[RPBE ΔSCF on r²SCAN+rVV10 geometries] W(110) (clean surface), surface W atom (bonded to 10 W, and to Cl and B of the adsorbate; 0.1 Å above the adsorbate-free surface's top heavy atom; one of 3 alike) beside intact adsorbed BCl3, coverage 0.88 × 10¹⁴ cm⁻² (remark: its lab check passed, but had no case like this; at best metastable, as a reacted form is lower): W 4f7/2 core-level binding energy (CLBE, Fermi-level reference, aligned to one measured peak) = 31.37 eV, W 4f7/2 binding energy shift relative to the substrate peak = -0.02 eV